Within HSE, W2IrNi (Pmm2) is found to have a formation energy from the elements of -0.07 eV atom⁻¹.
Within HSE, Be2Mg3Se5 (R3m) is found to have a formation energy from the elements of -1.13 eV atom⁻¹.
Li2SiF6 (P-31m) was studied in PET-MAD-S 1.6 (machine-learned potential), where its formation energy from the elements equals -3.37 eV atom⁻¹. In experiments on Li2SiF6 (P321), the formation enthalpy is -2880 kJ/mol (298.15 K).
BaSr2Ga3 (P-1) was studied in DFT-LDA (remark: doubtful: it includes the strain energy of another functional's geometry), where its formation energy from the elements equals -0.39 eV atom⁻¹.